AlGa3AsP3 in R3m, no. 160 | PBE | enthalpy of mixing ΔH_mix from the P-43m end members AlGa3P4 and AlGa3As4 6.133 meV per atom